| crystal | space group | theory | calculated energy band gap [eV] |
|---|---|---|---|
| TiPd9Te2 | P4/mmm | r²SCAN | 0.0 |